| Crystal | Space group | Functional | Result |
|---|---|---|---|
| ZrCu4 | I4/m | r²SCAN | real part of the dielectric constant at a wavelength of 633 nm -1.8; optical dielectric constant (imaginary part, 633 nm) 22 |
| YPd2Ga | R-3m, no. 166 | r²SCAN | Y-4d N(EF) per eV per Y atom 0.55; Pd-4d N(EF) per eV per Pd atom 0.20; Ga-4s N(EF) per eV per Ga atom 0.041; Ga-4p N(EF) per eV per Ga atom 0.68 |
| Y2IrAl4Ge2 | I4/mmm | r²SCAN | 4s-projected electron count per Ge site in the occupied bands 1.3; Ge 4s-band center vs. EF (occupied states) -8.88 eV; 4p-projected electron count per Ge site in the occupied bands 3.1; Ge 4p-band center vs. EF (occupied states) -2.99 eV |
| In7Sn5 | Pmm2, no. 25 | r²SCAN | electronic density of states at the Fermi level N(EF) 0.47 per eV per atom |